{"formula": "a-HfO2 (6.7 OH/nm²)", "case": "reaction HfCl4 → HfCl3* + Cl* at a full inhibitor layer of pinacolborane (bound by HBpin + H* → BC6H12O2* + H2; 3.3 per nm²), less one molecule per cell,, 1.19 nm² supercell, gas pressure 10 Pa", "xc": "transition-state theory on r2SCAN+rVV10", "remark": "not checked against measurements; from a constrained structure, not a true saddle; one patch of a glass that a learned potential made; the product can fall back, so it assumes a further step that takes 1 s; the top may be a constrained point on the way into the layer; with estimated vibrations", "log10 of the net rate per site in s⁻¹, ignoring competing reactions (150 °C)": 0.9, "log10 of the net rate per site in s⁻¹, ignoring competing reactions (250 °C)": -1.9, "log10 of the net rate per site in s⁻¹, ignoring competing reactions (350 °C)": -3.7}
{"formula": "bare TiN(100)", "case": "Mo(CO)6 adsorbed on a full inhibitor layer of (dimethylamino)dimethyl(octyl)silane (bound by SiMe2(nOct)(NMe2) → SiC12H28N* + ½ H2; 1.1 per nm²), less one molecule per cell,, 1.78 nm² cell, gas at 10 Pa", "xc": "transition-state theory on r2SCAN+rVV10", "remark": "not checked against measurements; its electronic state is in doubt; with estimated vibrations", "log10 of the equilibrium fractional coverage by the intact molecule, ignoring reactions (250 °C)": 0.0}
{"formula": "W (110), bare", "case": "reaction Hf(NMe2)4 → Hf(NMe2)3* + NMe2* (Hf(NMe2)4 = tetrakis(dimethylamido)hafnium) at a full inhibitor layer of CF3C2H4SH (bound by CF3C2H4SH → C3H4SF3* + ½ H2; 6.1 per nm²), less one molecule per cell,, 1.48 nm² of surface per supercell", "xc": "r2SCAN+rVV10", "remark": "not checked against measurements; a surface atom is drawn up, over an unknown barrier; from a constrained structure, not a true saddle; the reference layer relaxed to a lower form", "transition-state energy (relative to the separated reactants) [eV]": 4.31, "activation barrier (from the adsorbed state) [eV]": 4.94, "shift of the transition-state energy by the inhibitor (inhibited less uninhibited surface, each at its best site) [eV]": 7.90}
{"formula": "a-SiO2 (4.1 OH/nm²)", "case": "reaction O-H* + NiCp2 → O-Ni(C5H5)* + CpH (NiCp2 = bis(cyclopentadienyl)nickel) at a full inhibitor layer of (dimethylamino)trimethylsilane (bound by SiMe3(NMe2) + H* → SiC3H9* + C2H7N; 2.8 per nm²), less one molecule per cell,, 1.45 nm² supercell, gas pressure 10 Pa", "xc": "transition-state theory on optB88-vdW//r2SCAN+rVV10", "remark": "not checked against measurements; one patch of a glass that a learned potential made; the slab has a lower form; with estimated vibrations", "Arrhenius activation energy of the reaction from the adsorbed state (250 °C) [eV]": 1.17, "log10 of the rate constant of the reaction from the adsorbed state in s⁻¹ (250 °C)": 0.5, "log10 of the reverse rate constant in s⁻¹ (250 °C)": 2.5, "Arrhenius activation energy of desorption of the gaseous product (250 °C) [eV]": 1.09, "log10 of the rate constant of desorption of the gaseous product in s⁻¹ (250 °C)": 6.2, "log10 of the reaction probability per collision (250 °C)": -8.1}
{"formula": "Cu (110), bare", "case": "MoCl5 adsorbed on a full inhibitor layer of aniline (bound by aniline → C6H6N* + ½ H2; 3.7 per nm²), 1.08 nm² of surface per supercell", "xc": "optB88-vdW//r2SCAN+rVV10", "remark": "not checked against measurements; it binds more strongly between the inhibitors; the adsorbed precursor is ionized, so this holds only at about one per cell", "molecular adsorption energy (negative if bound) [eV]": -1.43}
{"formula": "Ru(0001)-(2×2)-O (0.25 ML, hcp sites)", "case": "reaction Ru(EtCp)2 → C14H17Ru* + H* (by C-H scission, with the H going to the surface's O; Ru(EtCp)2 = bis(ethylcyclopentadienyl)ruthenium) at a full inhibitor layer of (dimethylamino)trimethylsilane (bound by SiMe3(NMe2) → SiC3H9* + C2H6N*; 1.1 per nm²), 1.76 nm² of surface per supercell", "xc": "rev-vdW-DF2//r2SCAN+rVV10", "remark": "not checked against measurements; the inhibitors move aside, over an unknown barrier", "reaction energy (from the separated reactants to the adsorbed products) [eV]": 0.98}
{"formula": "La2O3(0001) (hexagonal, hydroxylated, 10.0 OH/nm²)", "case": "reaction O-H* + MoCl5 → O-MoCl4* + HCl at a full inhibitor layer of butanethiol (bound by BuSH + OH* → C4H9S* + H2O; 5.8 per nm²), 1.20 nm² of surface per supercell", "xc": "rev-vdW-DF2//r2SCAN+rVV10", "remark": "not checked against measurements; from a constrained structure, not a true saddle; the slab has a lower form; the surface has many forms, and lower ones may exist", "transition-state energy (relative to the separated reactants) [eV]": 4.25, "activation barrier (from the adsorbed state) [eV]": 4.71, "shift of the transition-state energy by the inhibitor (inhibited less uninhibited surface, each at its best site) [eV]": 7.54}
{"formula": "amorphous Al2O3 with 7.2 OH per nm²", "case": "reaction O-[C6H12BO2]* + MoO2Cl2 → O-MoOCl2(O[C6H12BO2])* at a full inhibitor layer of pinacolborane (bound by HBpin + H* → BC6H12O2* + H2; 2.7 per nm²), less one molecule per cell,, 1.11 nm² cell", "xc": "optB88-vdW//r2SCAN+rVV10", "remark": "not checked against measurements; one patch of a glass that a learned potential made; the slab has a lower form", "transition-state energy (relative to the separated reactants) [eV]": 0.60, "activation barrier (from the adsorbed state) [eV]": 2.00, "reaction energy (from the separated reactants to the adsorbed products) [eV]": -0.32}